1. ordered Ge1.5Si1.5N4 (R3, No. 146), -1.5% equibiaxial strain in (0001): GLLB-SC average electron effective mass 0.35 m_e
2. WMo2ReS8 (Cm), -1.5% uniaxial strain along [010]: r2SCAN+D3(BJ) electronic DOS in a window of about ±0.4 eV centered on the Fermi energy 0.216 states/eV per atom, strain energy 2.199 meV per atom, applied uniaxial stress (σ > 0 for tension) -2.747 GPa
3. InGaS2, sheet: LDA (remark: doubtful) CBM depth below vacuum 4.63 eV
4. GaTe, two-dimensional crystal: r2SCAN average two-dimensional elastic modulus E2D 64.17 N/m